In the lab, RbF (rock salt, Fm-3m) shows a band gap of 10.3 eV (mostly low-temperature values). With hybrid DFT (HSE06), we obtain for RbF (space group Cmcm) a calculated least direct gap of 8.01 eV.
Calculations on monoclinic CrV2O7 (space group C2/c) with DFT (r2SCAN) yield a formation energy of -2.3 eV/atom.
Calculations on rhombohedral BaFe4O4(AsO4)2 (space group R3m) with r²SCAN+U yield a bulk modulus of 126 GPa.
With DFT (r2SCAN), we obtain for monoclinic copper zirconate (space group P2_1/m) a density of 6.02 g/cm³, an energy above competing phases of 145 meV/atom and a cohesive energy of 6.03 eV/atom.
Calculations on rhombohedral NaTlBr2F2 (space group R-3m) with G0W0@HSE06 yield a least direct gap by G0W0 from HSE06 of 3.51 eV and an excess of the least direct gap over the band gap by G0W0 from HSE06 of 0.00 eV.
Calculations on orthorhombic Y4Co19Ir (space group Imm2) with DFT (r2SCAN) yield a self-consistent anisotropy field in r2SCAN of 10.9 T, a self-consistent magnetic hardness κ in r2SCAN of 2.25, a self-consistent bound on the energy product in r2SCAN of 232 kJ/m³ and a magnetisation μ0M in r2SCAN of 1.08 T.
Calculations on LuCuMn2O4 (space group P-3m1) with r²SCAN+U yield a bulk modulus of 124 GPa.
With DFT (r2SCAN), we obtain for cubic Mg6ReO8 (space group Fm-3m) a largest atomic moment of 1.44 μB, a magnetisation of 0.00 T and a lead of parallel spins over the best other order of -14 meV per magnetic atom.
With DFT (r2SCAN), we obtain for trigonal Cu2ZnGe2 (space group P3m1) a formation energy of 0.0 eV/atom.
With DFT (r2SCAN), we obtain for tetragonal FePd6Au (space group I4_1/amd) a shear modulus of 53 GPa and a Young's modulus of 145 GPa.
Calculations on monoclinic yttrium orthoniobate (space group P2/c) (element: Li) with SCAN yield a calculated band gap once filled with Li of 1.14 eV.
With DFT (r2SCAN), we obtain for hexagonal YCoSi (space group P6_3/mmc) a shear modulus of 38 GPa and a Young's modulus of 102 GPa.